crystal & symmetry & method & total magnetic moment per atom [μB/atom] \\
\hline
Fe$_3$Ge$_2$O$_8$ & P2$_1$/c, No. 14 & r²SCAN+U & 0.31 \\
MnTeS & F-43m & DFT (r2SCAN) & 0.00 \\
RbCuUTe3 & Cmcm & r²SCAN+rVV10 & 0.00 \\
Ag2Br3 & C2/m & r²SCAN+rVV10 & 0.06 \\
Pa2C2S & C2/c & DFT (r2SCAN) & 0.00 \\
CaFeZr2N4 & Cmcm & DFT (r2SCAN) & 0.00 \\
Rb$_2$UPuSe$_6$ & Fm$\bar{3}$m, No. 225 & r²SCAN+rVV10 & 0.40 \\
La$_2$ScGe$_2$ & Immm, No. 71 & DFT (r2SCAN) & 0.00 \\
K$_4$Ti$_4$OI$_{12}$ & Cm, No. 8 & r²SCAN+U+rVV10 & 0.00 \\
YBCO6.5 (Ba$_4$Y$_2$Cu$_6$O$_{13}$) & Fmmm, No. 69 & DFT (r2SCAN) & 0.00 \\
Fr$_2$Cu$_3$SnF$_{12}$ & R$\bar{3}$m, No. 166 & r²SCAN+U & 0.06 \\
Ta3Te4Se2 & P3m1 & r²SCAN+rVV10 & 0.00 \\
CeMg2Cu9 & P63/mmc & DFT (r2SCAN) & 0.00 \\
LiV$_2$F$_{10}$·2H$_2$O & P1, No. 1 & r²SCAN+U+rVV10 & 0.05 \\
Cu$_3$Mg(OH)$_6$Cl$_2$ & P$\bar{3}$m1, No. 164 & r²SCAN+U+rVV10 & 0.17 \\
LiCrAsO & Pmma, No. 51 & DFT (r2SCAN) & 0.51 \\
Fe$_{11}$InO$_{16}$ & Cmcm, No. 63 & r²SCAN+U & 0.75 \\
Y3RhPt8 & R3m & DFT (r2SCAN) & 0.00 \\
Y$_5$Pt$_2$In & I4/mcm, No. 140 & DFT (r2SCAN) & 0.07 \\
Li$_2$FePuO$_6$ & R3, No. 146 & r²SCAN+U & 0.60 \\
MnThTe$_3$ & Cmcm, No. 63 & r²SCAN+rVV10 & 0.00 \\
Y$_2$CoPt$_3$Al$_4$ & P$\bar{4}$m2, No. 115 & DFT (r2SCAN) & 0.00 \\
Fe$_5$As & Cmmm, No. 65 & DFT (r2SCAN) & 2.23 \\
Sr$_3$Co$_2$TaO$_9$ & C2, No. 5 & r²SCAN+U & 0.00 \\